With SevenNet-0 (machine-learned potential), we obtain for the point defect Cd_{Mg} (3-fold site) in Ca3Mg7Zn4 (C2/m) (1 out of 21) a substitution energy of -0.25 eV. Calculations on the point defect Pb_{Hf} in Hf2GaN (R-3m) (1 out of 14) with optB88-vdW (remark: doubtful: it includes the strain energy of another functional's geometry) yield a substitution energy of 3.56 eV.